Simulation summary

- surface dissociation step CHNH* + * → HCN* + H* on Ni/Si-terminated NiSi(111): optB88-vdW//rev-vdW-DF2 (remark: the same calculation in rev-vdW-DF2 missed its lab check) activation barrier from the adsorbed reactant 1.42 eV
- reaction GeH2(OH2)(g) + e⁻ → GeH(OH2)⁻(g, weakly bound fragment complex) + H(g): ωB97M-V//ωB97X-D3(BJ) (remark: not checked against measurements) thermochemical threshold energy at 0 K 1.95 eV